compound & case & functional & remark & core-level Si 2p binding-energy shift (relative to the mean line 3 to 5.5 Å from the metal in the amorphous SiO2 without the defect) [eV] \\
\hline
amorphous SiO2 between TiN(001) electrodes with 1.7 more O per nm² & Si atom (bonded to 2 O at 1.66 to 1.75 Å, 1 N at 1.90 Å and 1 Ti at 2.57 Å; 3.4 Å from the defect's centre; 2.0 Å into the amorphous SiO2 from the electrode's outer plane) at F on O's site (2.0 Å into the amorphous SiO2 from the electrode's outer plane) in a stack & LAK ΔSCF on r2SCAN geometries & atoms' shifts narrowly missed their lab check; one small model of the interface; the shift's zero is unsure by a few tenths of an eV; the frozen core made Si's shifts 12% too large in test molecules & -2.31 \\